{"formula": "amorphous form of Ga2O3", "case": "O atom (bonded to 3 Ga at 1.81 to 2.04 Å), defect-free, melt-quenched sample 2", "xc": "r2SCAN meta-GGA", "remark": "such values missed their lab check; a learned potential made the glass", "¹⁷O quadrupolar coupling constant C_Q [MHz]": 4.99, "electric-field-gradient (EFG) asymmetry η": 0.73}